Simulation summary

[LAK on r²SCAN geometries] InGaZnO4 in a low-density amorphous state at 5.24 g/cm³, Zn atom (bonded to 4 O and 1 H; to 4 O without the defect; 1.76 Å from the defect) at an O vacancy holding two H (charge 0; as two H on metals; the missing O was bonded to 2 In and 2 Zn; nearest metals In at 1.9 Å, In at 2.2 Å, Zn at 2.3 Å, Zn at 2.3 Å and Ga at 3.4 Å) (remark: such values missed their lab check; a learned potential made the glass): ⁶⁷Zn quadrupolar coupling constant C_Q = 29.0 MHz
[DFT-r2SCAN] amorphous oxide of In and Zn in the atomic ratio 1:3, Zn atom (bonded to 4 O; 2.73 Å from the defect) at an O vacancy holding one H (charge +1; as H on metal; the missing O was bonded to 2 In and 2 Zn; nearest metals In at 2.1 Å, Zn at 2.2 Å, In at 2.5 Å, Zn at 2.7 Å and Zn at 2.7 Å) (remark: such values missed their lab check; a learned potential made the glass): ⁶⁷Zn quadrupolar coupling constant C_Q = 17.8 MHz, electric field gradient asymmetry parameter = 0.86
[r²SCAN with semicore states] amorphous In-Ga-Zn oxide (In:Ga:Zn = 1:3:6), Zn atom (bonded to 4 O at 1.91 to 2.11 Å), defect-free, quenched sample 2 (remark: such values missed their lab check; a learned potential made the glass; the sign means little, as η is near 1): ⁶⁷Zn quadrupolar coupling constant C_Q = -19.4 MHz
[DFT-r2SCAN] amorphous multicomponent oxide with In, Ga and Zn cations in a mole ratio of 1:1:2, Zn atom (bonded to 4 O at 1.93 to 2.11 Å) (the higher in coupling of 2 such), quenched structure 4, no defects (remark: such values missed their lab check; a learned potential made the glass; the sign means little, as η is near 1): ⁶⁷Zn quadrupolar coupling constant C_Q = 18.3 MHz, electric field gradient asymmetry parameter = 0.93